DFT results

Within r2SCAN on r2SCAN+rVV10 geometries, Mn-doped 2H-MoSe2 (P63/mmc) with 4.17% of Mo sites substituted (6.7×10²⁰ cm⁻³) (bulk layered crystal, periodic neutral dopants, undoped r2SCAN+rVV10 lattice, site symmetry mm2, no SOC) (remark: not checked against measurements; another form is close in energy, and other methods may prefer it; the valence band edge is ill-defined) is found to have a calculated mean energy of the majority-spin Mn d level in the gap relative to the VBM of 0.93 eV, a calculated lower edge of the majority-spin in-gap Mn d band relative to the VBM of 0.77 eV, a calculated top of the majority-spin Mn d level in the gap above the valence band edge of 1.06 eV, an electron filling of the spin-majority Mn d-derived gap level of 0.0 % and a Mn contribution to the Mn d level within the band gap, majority-spin channel of 38 %.